First-principles data

[hybrid DFT (HSE06)] trigonal SrCa2Se3 (space group P-3m1), with the lattice vectors of SrCa2S3: calculated direct gap Eg,dir = 3.670 eV
[PET-OMat-S (machine-learned potential)] monoclinic AlB5Sb5As (space group Pm): enthalpy of formation = 0.31 eV per atom
[DFT (PBEsol)] rhombohedral TlO3Cl (space group R3m) (remark: without LO-TO splitting): ω_max(Γ) = 887 cm⁻¹
[DFT (PBEsol)] cubic K3VSe4 (space group I-43m): atomic volume = 30.1 A^3/atom